DFT results

With transition-state theory on ωB97M-V//PBE0-D3(BJ), we obtain for the gas-phase reaction SeH(NCO) → Se + HNCO (remark: not checked against measurements; the products need a change of spin) a log10 k_uni (s⁻¹) in the high-pressure limit at 200 °C of -6.5, a log10 k_uni (s⁻¹) in the high-pressure limit at 300 °C of -3.0 and a log10 k_uni (s⁻¹) in the high-pressure limit at 400 °C of -0.6. With transition-state theory on PBEsol, we obtain for a single Rh adatom on a pseudomorphic two-layer Co film on Rh(111) (remark: not checked against measurements; it's partly embedded in the top layer; the added element's arrangement is assumed; the prefactor is assumed, and may be tenfold off) a site-to-site jump frequency per path along the easiest direction at 25 °C of 160000 s⁻¹, a site-to-site jump frequency per path along the easiest direction at 100 °C of 6.7e+06 s⁻¹, a site-to-site jump frequency per path along the easiest direction at 250 °C of 5.2e+08 s⁻¹ and a site-to-site jump frequency per path along the easiest direction at 400 °C of 6.1e+09 s⁻¹. Calculations on a pair of neutral Ge and Pb atoms in vacuum (positive sign corresponds to δ+ on Pb, lowest electronic state obtained) with scalar-relativistic r2SCAN yield a net electric dipole at a pair distance of 0.35 Å of -2.39 D, a net electric dipole at a pair distance of 0.4 Å of -3.69 D, a net electric dipole at a pair distance of 0.45 Å of -1.97 D, a net electric dipole at a pair distance of 0.5 Å of 2.13 D, a net electric dipole at a pair distance of 0.6 Å of 1.25 D and a net electric dipole at a pair distance of 0.7 Å of 0.50 D. Calculations on the reaction Ru(C6H6)(chd) → Ru(C6H6)* + chd (Ru(C6H6)(chd) = (benzene)(1,3-cyclohexadiene)ruthenium) on H-capped silicon (100)-(2×1) surface, one H on each atom of the dimers (A = 1.18 nm² per cell) with r2SCAN+rVV10 (remark: this method missed its lab check on barriers; a lower path may exist; from a constrained structure, not a true saddle; the products lie above the transition state) yield an activation energy from the adsorbed state of 1.57 eV and an ETS − E(separated reactants) of 1.00 eV. With PBEsol on rescaled r2SCAN geometries, we obtain for a free-standing 0.68 nm thick (110) film of Ir (space group Fm-3m) (5 monolayers) (remark: functionals differ widely on its moments) a largest atomic moment, m_max of 0.00 Bohr magnetons. With r2SCAN+rVV10, we obtain for Hf-site W in free-standing 1T-HfSe2 single layer (remark: not checked against measurements) a formation energy when neutral (from bcc W and hcp Hf) of 4.41 eV. Calculations on one CH4 molecule in organosilicate glass (SiCOH) with CH2 as a quarter of its bridges (modelled as Si32C16O48H32) (at one cell's bottleneck, centred 1.63 Å from the nearest atom of the undisturbed glass, closest contact H to H 1.97 Å, at the transition state) with r2SCAN+rVV10 (remark: the glass is a bond-switching model; one of the path's saddles is unconfirmed, so the barrier may be too low) yield an atoms-in-molecules (AIM) net molecular charge of 0.00 e, a length of the molecule's longest bond of 1.091 Å, a largest atomic displacement u_max (glass atoms only) of 0.94 Å and a glass strain energy of 0.28 eV. With HSE, we obtain for H interstitial in amorphous In-Ga-O (In:Ga = 1:2) (averaged across sites) (remark: a learned potential made the glass; not checked against measurements; in r2SCAN it would probably ionise first at some sites; a larger cell would probably lower r2SCAN's barrier at most sites) a minimum barrier for a single hop converting M–H to hydroxyl, q = -1 of 1.29 eV. With rev-vdW-DF2//r2SCAN+rVV10, we obtain for the reaction OH* + Hacac → acac* + H2O (Hacac = acetylacetone (enol)) on amorphous TiO2 with 4.1 OH/nm² (A = 1.46 nm² per cell) (remark: not checked against measurements; one patch of a glass that a learned potential made) an E(adsorbed products) − E(separated reactants) of -1.07 eV, an overall reaction energy, separated reactants to separated products of 0.06 eV, an E(separated products) − E(separated reactants), with the surface annealed of -0.35 eV and a gaseous product desorption energy of 1.12 eV. Calculations on the reaction Si-O + H2O → Si-OH + H-O of one molecule with one Si-O bond in amorphous phase of Zn2SiO4 (one site chosen for a low-lying TS, bond length 1.62 Å, attacked Si neighbors: 4 O, leaving O neighbors: 1 Si + 2 Zn, angles to the bond: 95°, 142°) with transition-state theory on r2SCAN+rVV10 (remark: not checked against measurements; a learned potential made the glass; other bonds change too; may be several orders of magnitude too high; the search is unsure in glasses with a metal; rough, as the saddle's unstable mode wasn't resolved; the attacked bond doesn't fully break; includes a lasting rearrangement of the glass; no tunnelling or back reaction) yield a log10 of the rate in s⁻¹, normalized per bond, at the equilibrium gas loading for 1 bar and 25 °C of 2.0. With transition-state theory on optB88-vdW//r2SCAN+rVV10, we obtain for the reaction C4H7O* → C3H7* + CO* at a full inhibitor layer of butanoic acid (bound by nPrCOOH → C4H7O* + O* + ½ H2; 4.0 per nm²) on bare W(110) surface (A = 1.48 nm² per cell) (remark: r2SCAN+rVV10 missed its lab check on layers' densities and losses) a forward Arrhenius activation energy at 250 °C of 1.73 eV, a log10 k_fwd (k_fwd in s⁻¹) at 250 °C of -3.6 and a log10 of the forward rate per site in s⁻¹ at 250 °C, ignoring the reverse reaction of -3.6. With harmonic transition-state theory on RPBE//rev-vdW-DF2, we obtain for the surface reaction ScI3(ads) + AlCl2(ads) → AlCl2I(ads) + ScI2(ads) on Al/Sc-terminated Al3Sc(111) (remark: the barrier may be too low, as DFT didn't follow the whole path; a lower minimum lies just before the saddle) a log10 of the forward rate constant in s⁻¹ at 200 °C, per site at unit coverages of 4.7, a log10 of the forward rate constant in s⁻¹ at 300 °C, per site at unit coverages of 6.2 and a log10 of the forward rate constant in s⁻¹ at 400 °C, per site at unit coverages of 7.1. Calculations on the gas-phase reaction PdBr → Pd + Br with r2SCAN-D4//PBE0-D3(BJ) (remark: not checked against measurements) yield a reaction enthalpy for bond cleavage at 298 K of 270.7 kJ/mol. Calculations on HCO* on TiSi2(131) (C54 phase, Si/Ti termination, cell with a < b < c) with rev-vdW-DF2 yield a minimum bond length from adsorbed-species carbon to surface silicon of 1.91 Å, a minimum bond length from adsorbed-species carbon to surface titanium of 2.16 Å, a minimum bond length from adsorbed-species hydrogen to surface titanium of 2.07 Å, a minimum bond length from adsorbed-species oxygen to surface titanium of 1.91 Å, a length of the C–H bond in the adsorbed state of 1.14 Å and a length of the C–O bond in the adsorbed state of 1.35 Å. Calculations on the gas-phase dissociative electron attachment e⁻ + PH2(OMe) → PH2 + OCH3⁻ with ωB97M-V//ωB97X-D3(BJ) (remark: not checked against measurements) yield a 0 K thermochemical threshold energy of 1.91 eV. With r2SCAN+rVV10, we obtain for a single Ir adatom on monolayer 1T-HfS2 (including any reaction with the surface) (remark: this method missed its lab check; it reacts with the surface, and a lower structure may well be missing) an energy required to remove the adatom from the surface to vacuum as a free atom of 4.86 eV. Calculations on substitutional As on the Se site (AsSe) in Ge4Se3S (space group P-1) (atomically ordered alloy, substitution at the 2i Wyckoff site, 3 neighbouring Ge atoms, average site–Ge distance 2.57 Å) with r2SCAN+rVV10 with HSE06 band edges (remark: this method missed its lab check) yield a highest stable charge state of 0.00 e and a lowest stable defect charge state of -1 e. Calculations on a C atom (bonded to H, O and 2 C) of intact adsorbed iPrOH on amorphous InGaZnO4 with 6.9 OH groups/nm² (coverage = 0.86/nm2) with PBEsol ΔSCF on r2SCAN+rVV10 geometries (remark: not checked against measurements; one small patch, and a learned potential made the glass; the surface is metastable, as it has a lower form) yield a core-level C 1s binding-energy shift (relative to C bonded to H, O and 2 C in gaseous iPrOH) of -0.63 eV. With DD-PBE0, we obtain for O at an interstitial site in amorphous In-Ga-Zn oxide (In:Ga:Zn = 10:1:1 at. ratio) (averaged over sites, Fermi level at EC, chemical potential from ½O2) (remark: a learned potential made the glass; not checked against measurements, and a related check on crystals missed) a formation energy of the defect in the 0 charge state of 0.92 eV and a formation energy of the defect in the -2 charge state of -0.84 eV. With rev-vdW-DF2, we obtain for RuCl2(CO)2* dissociation to RuCl(CO)2* + Cl* over the Ru/Si-terminated CsCl-type RuSi(110) slab (remark: this method puts whole depositions too far uphill) a ΔE_rxn (species adsorbed separately) of 0.21 eV. With rev-vdW-DF2//r2SCAN+rVV10, we obtain for the reaction N-H* + HfCl4 → N-HfCl3* + HCl at a full inhibitor layer of 1,2-ethanedithiol (bound by ethanedithiol + NH2* → C2H5S2* + NH3; 3.4 per nm²) on amorphous Si3N4 with surface densities of 4.3 NH2 and 4.3 NH per nm² (A = 1.16 nm² per cell) (remark: not checked against measurements; from a constrained structure, not a true saddle; its edge-sharing tetrahedra may be unusually reactive; one patch of a glass that a learned potential made; the reference layer relaxed to a lower form; the slab has a lower form) an ETS − E(separated reactants) of 0.87 eV, an activation energy from the adsorbed state of 1.95 eV and a change in transition-state energy due to the inhibitor (inhibited − uninhibited, most favorable site on each) of 1.94 eV. With r2SCAN+rVV10, we obtain for a free-standing (11-20) film of 6 cation layers cut from α (corundum, R-3c) Al2O3 (indexed on a 4.8 × 4.8 × 13.0 Å cell, at +2% biaxial strain, bare) (remark: not checked against measurements) an average bond length d_avg in cation layer 1 from the surface (mean of both sides of the slab) of 1.862 Å, an average bond length d_avg in cation layer 2 from the surface (mean of both sides of the slab) of 1.918 Å and an average bond length d_avg in cation layer 3 from the surface (mean of both sides of the slab) of 1.916 Å. Calculations on AlCl3 adsorbed on GaN(10-10) carrying a single OH on every top-layer Ga and a single H on every top-layer N (molecular adsorption, coverage 1.01 nm⁻²) with r2SCAN+rVV10 (remark: not checked against measurements; at best metastable, as a reacted form is lower in r2SCAN+rVV10) yield an adsorption energy referenced to half a gas-phase Al2Cl6 molecule of -1.71 eV. Calculations on N2/Ru(0001) with r2SCAN+rVV10//rev-vdW-DF2 (remark: the same calculation in rev-vdW-DF2 missed its lab check on binding energies) yield a harmonic-oscillator adsorption free energy at 10 Pa, 200 °C of 0.26 eV, a harmonic-oscillator adsorption free energy at 10 Pa, 300 °C of 0.48 eV and a harmonic-oscillator adsorption free energy at 10 Pa, 400 °C of 0.70 eV.